DFT results

compound  system  method  remark  result
initially bare GaN(10-10), after replacing 2 N by 3 O at 4.1 places per nm²  reaction 2 N(surface) + 3 H2O(g) → 3 O(surface) + 2 NH3(g), 0.99 nm² cell  RPBE//r²SCAN+rVV10  not checked against measurements  mean energy change of the reaction on going from zero to this coverage -2.56 eV; average reaction energy from 3.0 per nm² to this coverage -2.30 eV
rearranged form of amorphous Si3N4 with F and NH, after adsorbing 5.2 HF per nm²  reaction HF(g) → HF(surface, split or whole), 1.16 nm² cell  rev-vdW-DF2//r²SCAN+rVV10  not checked against measurements; a rebuilt layer, which a real surface needn't reach; its edge-sharing tetrahedra may be unusually reactive; one patch of a glass that a learned potential made  mean energy change of the reaction on going from zero to this coverage -1.83 eV; average reaction energy from 3.4 per nm² to this coverage -1.08 eV